NaIrSnH6 [F-43m] was studied in DD-r2SCANH with spin-orbit coupling, where its excess of the least direct gap over the band gap by DD-r2SCANH equals 0.04 eV. Within anisotropic Eliashberg theory in PBEsol, PtCaH3 [Pm-3m] is found to have a superconducting temperature by anisotropic Eliashberg theory of 0.0 K. AlCu3Li2 [R-3m] was studied in PBEsol, where its logarithmic mean energy of the phonons that couple equals 19.8 meV and its product of λ and the phonons' mean square energy equals 189 meV². BiBr3 (bismuth bromide) [Cmcm] was studied in HSE06+D3, where its energy of formation equals -0.75 eV per atom. When BiBr3 (P21/c) is measured, the formation enthalpy is -276.1 kJ/mol (298 K). Within r2SCAN+rVV10, Sn2Sb2Te2Se3 [P-3m1] is found to have a volume of 29.1 Å³ per atom. Within r2SCAN+rVV10, Pb5I2F8 [R3m] is found to have a net moment of 0.00 μB per atom. RbBaLaTi3O9 [Cm] (gap: HSE06, wavelength: 1550, thickness: 500) was studied in r2SCAN, where its computed Kane energy of the transition across the least direct gap equals 0.09 eV. Within r2SCAN, W2Cu2O6Se [Fd-3m] is found to have a net moment of 0.00 μB per atom.